DFT results

We ran HSE06 hybrid DFT on an O vacancy near the interface of orthorhombic Hf0.5Zr0.5O2(100) on amorphous SiO2 (0.6 Å into the amorphous SiO2 from interface 1, at a site bonded to 1 Hf + 1 Si) (remark: one site in one model; includes a wider rearrangement of the stack; not converged with the cell's size; this method missed its lab check) and found that its defect charge transition energy (+2/0) above the valence band edge of orthorhombic Hf₀.₅Zr₀.₅O₂ is 4.19 eV, its transition level below conduction band of orthorhombic Hf0.5Zr0.5O2 (+2/0) is 1.37 eV, its Fermi level above the amorphous SiO₂ VBM at which charge states +2 and 0 have equal formation energy is 4.74 eV and its depth of the (+2/0) defect level below the conduction band edge of amorphous SiO₂ is 2.73 eV.